DFT results

Calculations on Ge incorporated on the Al sublattice paired with Hf incorporated on the Al sublattice in α-Al$_2$O$_3$ (charge 0, atom: Hf with 6 O at 2.04 to 2.12 Å and 1 Ge at 2.56 Å, part of the defect) with HSE06 ΔSCF on r²SCAN geometries (remark: such values missed their lab check, which had only other elements; the frozen core may make Hf's shifts 10 to 20% too large) yield a Hf 4f core-level binding energy shift relative to substitutional Hf on the Al site in charge state +1 of -1.75 eV.
With HSE06 ΔSCF on r²SCAN geometries, we obtain for Ca on Hf's site next to F on O's site in monoclinic HfO2 (P21/c) (charge -1, on the O site with 3 Hf at 2.04 to 2.14 Å, atom: Hf with 6 O at 2.03 to 2.22 Å and 1 F at 2.09 Å, 2.1 Å from the defect) (remark: such values missed their lab check, which had only other elements; the frozen core may make Hf's shifts 10 to 20% too large) a binding-energy shift of the Hf 4f photoemission peak from its position in the defect-free material of 0.13 eV.
With HSE06 ΔSCF, we obtain for a Hf atom (bonded to 5 O at 1.96 to 2.32 Å and 1 Zr at 3.63 Å; 2.1 Å from the defect's centre; 0.9 Å into the amorphous Hf0.5Zr0.5O2 from the interface) at an O vacancy (charge 0; 2.7 Å into the amorphous Hf0.5Zr0.5O2 from the interface) in a stack of a-Hf$_{0.5}$Zr$_{0.5}$O$_2$-coated a-SiO$_2$ (remark: atoms' shifts narrowly missed their lab check; one small model of the interface; the frozen core made Hf's shifts 21% too large in test molecules) a change in the same atom's Hf 4f binding energy on introducing the defect of -0.84 eV.
Calculations on a Hf atom (bonded to 5 O at 1.98 to 2.29 Å; 2.1 Å from the defect's centre; 1.2 Å into the amorphous HfO2 from the SiO2/HfO2 interface nearest the channel's upper face) at an O vacancy (charge 0; 2.7 Å into the amorphous HfO2 from the SiO2/HfO2 interface nearest the channel's upper face) in a stack of HfO$_2$/SiO$_2$/(001) Si heterostructure with PBEsol ΔSCF on HSE06 geometries (remark: atoms' shifts narrowly missed their lab check; one small model of the interface; without the defect, a final state kept from drawing electrons into an empty level; a final state kept from drawing electrons into an empty level; the frozen core made Hf's shifts 21% too large in test molecules) yield a change in the same atom's Hf 4f binding energy on introducing the defect of -0.54 eV, an initial-state contribution to the Hf 4f core-level shift relative to the same atom without the defect of -0.04 eV and a final-state contribution to the Hf 4f core-level shift relative to the same atom without the defect of -0.50 eV.
With PBEsol ΔSCF on r²SCAN geometries, we obtain for Y incorporated on the Hf sublattice paired with the O vacancy in hafnon (HfSiO$_4$) (charge +1, atom: Hf with 7 O at 2.05 to 2.38 Å, 2.4 Å from the defect) (remark: such values missed their lab check, which had only other elements; the frozen core may make Hf's shifts 10 to 20% too large) a binding-energy shift of the Hf 4f photoemission peak from its position in the defect-free material of 0.51 eV.
Calculations on Hf incorporated on the Al sublattice paired with Si incorporated on the Al sublattice in wurtzite AlN (#186) (charge 0, atom: Hf with 4 N at 2.02 to 2.17 Å, part of the defect) with HSE06 ΔSCF on r²SCAN geometries (remark: such values missed their lab check, which had only other elements; the frozen core may make Hf's shifts 10 to 20% too large) yield a Hf 4f core-level binding energy shift relative to substitutional Hf on the Al site in charge state +1 of -1.42 eV.
With r²SCAN ΔSCF, we obtain for La on Zr's site next to interstitial H in HfZrO4 (Pc) (polar orthorhombic phase, Hf and Zr in alternate (001) planes, charge 0, atom: Hf with 7 O at 2.02 to 2.29 Å, 3.8 Å from the defect) (remark: such values missed their lab check, which had only other elements; the frozen core may make Hf's shifts 10 to 20% too large) a binding-energy shift of the Hf 4f photoemission peak from its position in the defect-free material of -0.15 eV, a Hf 4f initial-state CLS vs. defect-free bulk of -0.15 eV and a screening contribution to the Hf 4f binding-energy shift with respect to the pristine crystal of 0.00 eV.
With r²SCAN ΔSCF on HSE06+D3(BJ) geometries, we obtain for a Hf atom (bonded to 6 O at 2.04 to 2.29 Å; 3.4 Å from the defect's centre; 5.1 Å into the amorphous HfO2 from the interface) at interstitial H (charge +1; 6.7 Å into the amorphous HfO2 from the interface) in a stack of amorphous HfO2 on monolayer WSe2 (remark: atoms' shifts narrowly missed their lab check; one small model of the interface; includes a wider rearrangement of the stack; the frozen core made Hf's shifts 21% too large in test molecules) a change in the same atom's Hf 4f binding energy on introducing the defect of 0.14 eV.
Calculations on a Hf atom (bonded to 6 O at 1.99 to 2.27 Å; 3.4 Å from the defect's centre; 3.5 Å into the monoclinic HfO2(010) from the electrode's outer plane) at La on Hf's site (2.8 Å into the monoclinic HfO2(010) from the electrode's outer plane) in a stack of TiN(001)/monoclinic HfO$_2$(010)/TiN(001) capacitor with excess oxygen (3.7 atoms/nm²) with LAK ΔSCF on r²SCAN geometries (remark: atoms' shifts narrowly missed their lab check; one small model of the interface; without the defect, a final state screened by an electron from the metal, up to 1 eV under the poorly screened one; the frozen core made Hf's shifts 21% too large in test molecules) yield a change in the same atom's Hf 4f binding energy on introducing the defect of -0.32 eV.
Calculations on a Hf atom (bonded to 5 O at 2.00 to 2.19 Å and 1 N at 2.17 Å; bonded to the added N; 1.5 Å into the amorphous HfO2 from the interface) at N on O's site with added H (charge 0; 0.9 Å into the amorphous In3GaZn2O8 from the interface) in a stack of amorphous HfO2 on amorphous In3GaZn2O8 with r²SCAN ΔSCF on HSE06 geometries (remark: atoms' shifts narrowly missed their lab check; one small model of the interface; the frozen core made Hf's shifts 21% too large in test molecules) yield a hafnium 4f binding energy minus its average over the interior of the amorphous HfO$_2$ lacking the defect of -0.34 eV.
With PBEsol ΔSCF on HSE06+D3(BJ) geometries, we obtain for a Hf atom (bonded to 6 O at 1.95 to 2.68 Å; 2.5 Å from the defect's centre; 2.5 Å into the amorphous HfO2 from the interface) at an O vacancy (charge +2; 1.1 Å into the amorphous HfO2 from the interface) in a stack of a-HfO$_2$ on monolayer WS$_2$ (remark: atoms' shifts narrowly missed their lab check; one small model of the interface; atoms move off their sites; the defect has rebonded away from its first site; the frozen core made Hf's shifts 21% too large in test molecules) a change in the same atom's Hf 4f binding energy on introducing the defect of 0.84 eV, an initial-state contribution to the Hf 4f core-level shift relative to the same atom without the defect of 0.89 eV and a final-state contribution to the Hf 4f core-level shift relative to the same atom without the defect of -0.05 eV.
Calculations on a Hf atom (bonded to 5 O at 2.00 to 2.29 Å and 1 Hf at 3.79 Å; 2.0 Å from the defect's centre; 5.5 Å into the amorphous HfO2 from the interface) at an O vacancy (charge 0; 4.2 Å into the amorphous HfO2 from the interface) in a stack of a-HfO$_2$ on monolayer MoS$_2$ with r²SCAN ΔSCF on HSE06+D3(BJ) geometries (remark: atoms' shifts narrowly missed their lab check; one small model of the interface; the frozen core made Hf's shifts 21% too large in test molecules) yield a hafnium 4f binding energy minus its average over the interior of the amorphous HfO$_2$ lacking the defect of -0.77 eV.
With r²SCAN ΔSCF, we obtain for Hf on Ga's site next to a vacancy of Ga in beta-Ga2O3 (C2/m) (charge -2, on the Ga site with 4 O at 1.84 to 1.87 Å, atom: Hf with 6 O at 2.04 to 2.08 Å, part of the defect) (remark: such values missed their lab check, which had only other elements; the frozen core may make Hf's shifts 10 to 20% too large) a Hf 4f core-level binding energy shift relative to substitutional Hf on the Ga site in charge state +1 of -1.72 eV, a Hf 4f BE shift due to initial-state effects, relative to the Hf-on-Ga defect at q = +1 of -1.74 eV and a final-state relaxation contribution to the Hf 4f BE shift (reference: Hf on the Ga sublattice at charge +1) of 0.02 eV.
With PBEsol ΔSCF on r²SCAN geometries, we obtain for a Hf atom (bonded to 1 H at 2.00 Å and 6 O at 2.06 to 2.48 Å; bonded to the added H; 2.7 Å into the orthorhombic Hf0.5Zr0.5O2 from the electrode's outer plane that the polarization points away from) at interstitial H (1.8 Å into the orthorhombic Hf0.5Zr0.5O2 from the electrode's outer plane that the polarization points away from) in a stack of orthorhombic Hf$_{0.5}$Zr$_{0.5}$O$_2$ sandwiched between two TiN(111) electrodes (remark: atoms' shifts narrowly missed their lab check; one small model of the interface; the stack's own moments are left out; without the defect, a final state screened by an electron from the metal, up to 1 eV under the poorly screened one; a final state screened by an electron from the metal, up to 1 eV under the poorly screened one; the frozen core made Hf's shifts 21% too large in test molecules) a change in the same atom's Hf 4f binding energy on introducing the defect of 0.01 eV, an initial-state contribution to the Hf 4f core-level shift relative to the same atom without the defect of -0.15 eV and a final-state contribution to the Hf 4f core-level shift relative to the same atom without the defect of 0.16 eV.
Calculations on a Hf atom (bonded to 5 O at 1.89 to 2.17 Å; 2.9 Å from the defect's centre; 2.8 Å into the amorphous Hf0.5Zr0.5O2 from the SiO2/Hf0.5Zr0.5O2 interface nearest the channel's lower face) at interstitial H (charge +1; 4.9 Å into the amorphous Hf0.5Zr0.5O2 from the SiO2/Hf0.5Zr0.5O2 interface nearest the channel's upper face) in a stack of Hf$_{0.5}$Zr$_{0.5}$O$_2$/SiO$_2$/(001) Si heterostructure with HSE06 ΔSCF (remark: atoms' shifts narrowly missed their lab check; one small model of the interface; a final state kept from drawing electrons into an empty level; the frozen core made Hf's shifts 21% too large in test molecules) yield a hafnium 4f binding energy minus its average over the interior of the amorphous Hf$_{0.5}$Zr$_{0.5}$O$_2$ lacking the defect of 0.18 eV.
With HSE06 ΔSCF, we obtain for an added Hf atom (bonded to 6 O at 2.02 to 2.17 Å; 2.0 Å into the amorphous InGaZn4O7 from the interface) at Hf on Zn's site with added H (charge +3; 3.5 Å into the amorphous InGaZn4O7 from the interface) in a stack of a-HfO$_2$-coated a-InGaZn$_4$O$_7$ (remark: atoms' shifts narrowly missed their lab check; one small model of the interface; includes a wider rearrangement of the stack; the frozen core made Hf's shifts 21% too large in test molecules; includes this model's interface dipole) a hafnium 4f binding energy minus its average over the interior of the amorphous HfO$_2$ lacking the defect of 0.32 eV.